Calculated properties

Formula & Symmetry & System & Theory & Remark & Result \\
\hline
Pt2AgGa2 & P4/mbm & neutral vacant platinum site (Va_{Pt}), 30 atoms/cell & r²SCAN & - & density of states within about 0.4 eV of the Fermi level 0.242 states/eV per atom \\
A15 Nb3Te & - & - & r²SCAN & - & density of states within about 0.4 eV of the Fermi level 0.496 states/eV per atom \\
NaPoSe2 & I41/amd & - & r²SCAN & - & density of states within about 0.4 eV of the Fermi level 0.194 states/eV per atom \\
gallium monoselenide & Fm-3m & - & optB88-vdW & doubtful & density of states within about 0.4 eV of the Fermi level 0.396 states/eV per atom \\
In5NP2Sb2 & Cm & - & PBEsol & - & density of states within about 0.4 eV of the Fermi level 0.127 states/eV per atom \\
PtAg & Pmmn & - & LDA (VWN) & - & density of states within about 0.4 eV of the Fermi level 0.476 states/eV per atom \\
Ag6InSn & P-6m2 & neutral native tin interstitial (Sn_{i}), 24 atoms/cell & HSE06 & doubtful & density of states within about 0.4 eV of the Fermi level 0.229 states/eV per atom \\
CrPt5P & P4/mmm & neutral chromium-on-platinum antisite defect (Cr_{Pt}) (12-fold site), 28 atoms/cell & PBEsol & doubtful & density of states within about 0.4 eV of the Fermi level 0.749 states/eV per atom; spin polarisation near the Fermi level 60.97 %; net spin moment of the cell 9.191 μB; largest spin moment on one atom 2.920 μB \\
Y4SnTe4 & C2/m & Cd substituting for Y (next to 1 Sn and 5 Te), 4.17% Cd & HSEsol & - & density of states within about 0.4 eV of the Fermi level 0.114 states/eV per atom \\
Ta2Pd9Te & P4/mmm & neutral O interstitial, 24-atom cell & PBEsol & - & density of states within about 0.4 eV of the Fermi level 0.451 states/eV per atom \\
Co3Si & P63/mmc & - & vdW-DF-cx & - & density of states within about 0.4 eV of the Fermi level 1.368 states/eV per atom \\
Sr2Pt3AuSi4 & P-4m2 & substitutional gallium impurity at the gold site (Ga_{Au}), substituted fraction x = 1/4 & N12 & - & density of states within about 0.4 eV of the Fermi level 0.398 states/eV per atom \\
W2MoReS8 & Imm2 & neutral native molybdenum interstitial (Mo_{i}), 24 atoms/cell & BEEF-vdW & doubtful: the cells may differ in a second way, such as a distortion that only some of them made, so their differences needn't come from the stated change & density of states within about 0.4 eV of the Fermi level 0.325 states/eV per atom \\
HfPtAl & P-62m & substitutional palladium impurity at the platinum site (Pd_{Pt}) (next to 3 Al and 6 Hf), substituted fraction x = 1/9 & PBEsol & - & density of states within about 0.4 eV of the Fermi level 0.361 states/eV per atom \\
Si3C & P-3m1 & - & PBEsol & - & density of states within about 0.4 eV of the Fermi level 0.224 states/eV per atom \\
Hf3In & P63/mmc & - & PBEsol & - & density of states within about 0.4 eV of the Fermi level 0.856 states/eV per atom; shear modulus (Hill average) 54.93 GPa; Young's modulus (Hill average) 142.1 GPa; elastic constant C11 183.1 GPa; elastic constant C12 86.27 GPa; elastic constant C13 68.12 GPa \\
famatinite (Cu3SbS4) & - & substitutional bismuth impurity at the antimony site (Bi_{Sb}), substituted fraction x = 1/4 & HSE03 & - & density of states within about 0.4 eV of the Fermi level 0.134 states/eV per atom \\
alpha-Sn & Fd-3m & Ca substituting for Sn, 1 in 32 & HSE06 & - & density of states within about 0.4 eV of the Fermi level 0.220 states/eV per atom \\
VMo2NbSe8 & P-6m2 & substitutional arsenic impurity at the selenium site (As_{Se}) (site 4 of 4), substituted fraction x = 1/24 & r2SCAN+D3(BJ) & doubtful & density of states within about 0.4 eV of the Fermi level 0.260 states/eV per atom; spin polarisation near the Fermi level 8.06 %; net spin moment of the cell 5.198 μB \\
Ru2TaNbC3 & P-1 & - & LDA & - & density of states within about 0.4 eV of the Fermi level 0.408 states/eV per atom \\
Au6Si & P4/mmm & - & HISS & - & density of states within about 0.4 eV of the Fermi level 0.258 states/eV per atom \\
Ta3V8Au & P3m1 & substitutional scandium impurity at the tantalum site (Sc_{Ta}) (next to 3 Au, 1 Ta and 12 V), with 11.1% scandium & HSE06 & - & density of states within about 0.4 eV of the Fermi level 0.649 states/eV per atom \\
SrMg4Pd2 & P42/mnm & - & HSE06 & - & density of states within about 0.4 eV of the Fermi level 0.359 states/eV per atom \\
Ga3S4 & I41/amd & substitutional cadmium impurity at the gallium site (Cd_{Ga}) (4-fold site), substituted fraction x = 1/12 & HSE06 & - & density of states within about 0.4 eV of the Fermi level 0.201 states/eV per atom \\
Sc3Zn8Al & R3m & - & r2SCAN+SOC & - & density of states within about 0.4 eV of the Fermi level 0.598 states/eV per atom \\
YbMgSi & Pnma & Cd substituting for Mg, 1 in 8 & r2SCAN+rVV10 & - & density of states within about 0.4 eV of the Fermi level 4.732 states/eV per atom \\
La3SnO3 & C2/m & In substituting for Sn, 1 in 4 & HSE03 & doubtful: the average over energy may be far from the value at the Fermi level itself, and can even change the other way & density of states within about 0.4 eV of the Fermi level 0.150 states/eV per atom \\
γ-titanium monoaluminide & - & - & TASK & - & density of states within about 0.4 eV of the Fermi level 0.736 states/eV per atom \\
rock-salt GaTe & Fm-3m & In substituting for Ga, 1 in 27 & r2SCAN+SOC & doubtful & density of states within about 0.4 eV of the Fermi level 0.458 states/eV per atom \\
PuTe2 & P4/nmm & neutral Te vacancy (8-fold site), 24-atom cell & HSE06 & - & density of states within about 0.4 eV of the Fermi level 0.169 states/eV per atom; spin polarisation near the Fermi level 27.29 %; largest spin moment on one atom 4.893 μB \\
Co5Cu2Al7 & P4/mmm & Ir substituting for Co (site 2 of 3), 10% Ir & r²SCAN & - & density of states within about 0.4 eV of the Fermi level 0.363 states/eV per atom \\
Pd9Ag2Sn & P4/mmm & - & r²SCAN & - & density of states within about 0.4 eV of the Fermi level 0.788 states/eV per atom \\